rev-vdW-DF2//r²SCAN+rVV10 predicts that the reaction N-H* + Ru(cymene)(chd) → N-Ru(cymene)(chd·H)* (Ru(cymene)(chd) = (1,3-cyclohexadiene)(p-cymene)ruthenium) at a full inhibitor layer of acetic acid (bound by AcOH + NH2* → C2H3O2* + NH3; 4.3 per nm²), less one molecule per cell, on amorphous Si3N4 with 4.3 NH2 and 4.3 NH per nm² (1.16 nm² cell) (remark: not checked against measurements; a spectator ligand has slipped on or left its metal; an unconfirmed saddle; its edge-sharing tetrahedra may be unusually reactive; one patch of a glass that a learned potential made; the slab has a lower form) has an ETS relative to the separated reactants of 1.45 eV, an activation barrier from the adsorbed state of 2.33 eV and an increase in TS energy caused by the inhibitor, relative to the uninhibited surface, each at its best site of 0.76 eV.